Calculated properties

crystal, space group, case, theory, remark, ⁶⁹Ga nuclear quadrupole coupling eQV_zz/h [MHz], net spin within the atom's Voronoi cell [electrons]
wurtzite GaN, P63mc, "Fe on Ga's site next to P on N's site, charge +1, spin 2, about C3v symmetry, nucleus: Ga with 4 N at 1.94 to 1.96 Å, 3.24 Å from the atom with the most spin, mean of 6 alike", PBEsol on HSE06 geometries, may be spin-contaminated, -5.84, 0.015